- *Ru(CH2CHCHCH) → *Ru + *CH2CHCHCH on Ru(10-11): r2SCAN+rVV10//rev-vdW-DF2 (remark: the same calculation in rev-vdW-DF2 missed its lab check; the barrier may be too low, as DFT didn't follow the whole path) activation barrier from the adsorbed reactant 0.78 eV
- the reaction PFO* → PF* + O* on Ir(111): rev-vdW-DF2 (remark: this method missed its lab check) activation barrier from the adsorbed reactant 1.57 eV
- reaction chain-C6* → 2 CCC* on Si-terminated tetragonal MoSi2(112), chain-C6: a chain of bare carbon atoms: RPBE//rev-vdW-DF2 activation barrier from the adsorbed reactant 2.62 eV
- the reaction MoO(OH)I2* → MoO2I2* + H* on Mo(110): r2SCAN+rVV10//rev-vdW-DF2 (remark: the same calculation in rev-vdW-DF2 missed its lab check) activation barrier from the adsorbed reactant 0.60 eV
- surface reaction [Rh(CH3C(O)CHC(CH2)O)(acac)]_ad → [Rh(acac)]_ad + [CH3C(O)CHC(CH2)O]_ad on the (211) facet of Rh, acac: acetylacetonate: optB88-vdW//rev-vdW-DF2 (remark: the same calculation in rev-vdW-DF2 missed its lab check) activation barrier from the adsorbed reactant 0.89 eV
- reaction Ti(N(CH3)2)3Cp(NH)* → Ti(N(CH3)2)2Cp(NH)* + N(CH3)2* on N/Ti-terminated TiN(100): RPBE//rev-vdW-DF2 (remark: the top lies below the separated reactants or products) activation barrier from the adsorbed reactant -0.06 eV
- Al(Me-amd)(C2H5)2* → Al(C2H5)2* + Me-amd* on Al/Ir-terminated IrAl(110), Me-amd: N,N'-dimethylacetamidinate: r2SCAN+rVV10//rev-vdW-DF2 (remark: the same calculation in rev-vdW-DF2 missed its lab check) activation barrier from the adsorbed reactant 0.19 eV, energy of the transition state relative to the gas-phase reactant -2.25 eV
- reaction Al(hfac)I* → Al(hfac)* + I* on Al-terminated θ-CuAl2(001), hfac: hexafluoroacetylacetonate: RPBE//rev-vdW-DF2 (remark: the top lies below the separated reactants or products) activation barrier from the adsorbed reactant 0.62 eV